BiTeO4 (C2/c) was studied in r²SCAN, where its states at the Fermi level equals 0.15 per eV per atom.

tetragonal SrPt2InSn (P4/nmm) was studied in r²SCAN, where its states at the Fermi level equals 0.52 per eV per atom.

monoclinic Sr6Bi2AsS (P2_1/c) was studied in r2SCAN+rVV10, where its states at the Fermi level equals 0.28 per eV per atom.

MgZn2-type LuOs2 was studied in r²SCAN, where its states at the Fermi level equals 0.96 per eV per atom.